DFT results

compound	space group	method	remark	ΔE_mix vs. P4/mmm Mg2HfPb and P4/mmm Mg2ZrPb [meV atom⁻¹]
tetragonal ordered Mg2Hf0.25Zr0.75Pb	I4/mmm, #139	rev-vdW-DF2	doubtful: it includes the strain energy of another functional's geometry	-0.242